Computed values

at 2090 nm, r2SCAN carried to HSE06's gap by Miller's rule run on monoclinic Cs2PoSe3 (Cm), wavelength: 2090 finished: maximum phase-matched effective nonlinear coefficient at 2090 nm = 8.27 pm/V, phase-matched second-harmonic figure of merit d_eff²/n³ at a fundamental wavelength of 2090 nm = 6.92 pm²/V², Kurtz–Perry effective NLO coefficient dKP at a fundamental wavelength of 2090 nm = 54.20 pm/V, largest nonlinear optical coefficient d at 2090 nm with all waves polarised in the same direction = 125.38 pm/V